cesium magnesium mercury chloride (Cs3Mg2HgCl9) in P-3m1
functional: r2SCAN + spin-orbit coupling
valence spin splitting: 0.00 meV
valence spin splitting coefficient α: 0.00 eV Å
conduction spin splitting: 0.00 meV
conduction spin splitting coefficient α: 0.00 eV Å

intermetallic La2Co2Cu in Immm
functional: r2SCAN meta-GGA
field gradient Vzz (La): 9.43 ×10²¹ V/m²
field gradient's asymmetry (La): 0.53
quadrupole coupling size (La): 47.0 MHz
highest NQR line (La): 9.77 MHz
field gradient Vzz (Co): -4.39 ×10²¹ V/m²
field gradient's asymmetry (Co): 0.00